Simulation summary

## an isolated pair of neutral K and Ga atoms, lowest electronic state found, the interaction energy over the bare nuclei's repulsion
scalar-relativistic r2SCAN results
remark: not checked against measurements
screening function Φ(R = 0.5 Å): 0.0662
screening function Φ(R = 0.6 Å): 0.0425
screening function Φ(R = 0.7 Å): 0.0287
screening function Φ(R = 0.8 Å): 0.0205
screening function Φ(R = 0.9 Å): 0.0151
screening function Φ(R = 1 Å): 0.0112

## two-atom system of uncharged Zn and Bi in free space, pair potential normalized to the Coulomb repulsion of the bare nuclei, lowest electronic state obtained
scalar-relativistic r2SCAN results
remark: not checked against measurements; lacks spin-orbit coupling, which matters here
screening function Φ(R = 1.1 Å): 0.00404
screening function Φ(R = 1.2 Å): 0.00280
screening function Φ(R = 1.3 Å): 0.00194
screening function Φ(R = 1.4 Å): 0.00135
screening function Φ(R = 1.5 Å): 0.000941
screening function Φ(R = 1.6 Å): 0.000651

## two-atom system of uncharged Ar and Sr in free space, pair potential normalized to the Coulomb repulsion of the bare nuclei, lowest electronic state obtained
scalar-relativistic r2SCAN results
remark: not checked against measurements
screening function Φ(R = 1.2 Å): 0.00838
screening function Φ(R = 1.3 Å): 0.00650
screening function Φ(R = 1.4 Å): 0.00500
screening function Φ(R = 1.5 Å): 0.00385
screening function Φ(R = 1.6 Å): 0.00295
screening function Φ(R = 1.8 Å): 0.00170

## two-atom system of uncharged Ba and Ta in free space, pair potential normalized to the Coulomb repulsion of the bare nuclei, lowest electronic state obtained
scalar-relativistic r2SCAN results
remark: not checked against measurements; lacks spin-orbit coupling, which matters here
screening function Φ(R = 1.2 Å): 0.00271
screening function Φ(R = 1.3 Å): 0.00195
screening function Φ(R = 1.4 Å): 0.00138
screening function Φ(R = 1.5 Å): 0.000976
screening function Φ(R = 1.6 Å): 0.000678
screening function Φ(R = 1.8 Å): 0.000300

## two-atom system of uncharged In and Lu in free space, pair potential normalized to the Coulomb repulsion of the bare nuclei, lowest electronic state obtained
scalar-relativistic r2SCAN results
remark: not checked against measurements
screening function Φ(R = 2.6 Å): -6.93e-05

## an isolated pair of neutral Cl and Tl atoms, lowest electronic state found, the interaction energy over the bare nuclei's repulsion
scalar-relativistic r2SCAN results
remark: not checked against measurements
screening function Φ(R = 0.3 Å): 0.122
screening function Φ(R = 0.35 Å): 0.0957
screening function Φ(R = 0.4 Å): 0.0761
screening function Φ(R = 0.45 Å): 0.0609
screening function Φ(R = 0.5 Å): 0.0493
screening function Φ(R = 0.6 Å): 0.0336

## two-atom system of uncharged C and Pt in free space, pair potential normalized to the Coulomb repulsion of the bare nuclei, lowest electronic state obtained
scalar-relativistic r2SCAN results
remark: not checked against measurements
screening function Φ(R = 0.5 Å): 0.0536
screening function Φ(R = 0.6 Å): 0.0359
screening function Φ(R = 0.7 Å): 0.0235

## two-atom system of uncharged C and La in free space, pair potential normalized to the Coulomb repulsion of the bare nuclei, lowest electronic state obtained
scalar-relativistic r2SCAN results
remark: not checked against measurements; r2SCAN's free La atom has a configuration that isn't the lowest in CCSD(T)
screening function Φ(R = 1.4 Å): 0.000650
screening function Φ(R = 1.5 Å): -0.000359
screening function Φ(R = 1.6 Å): -0.00105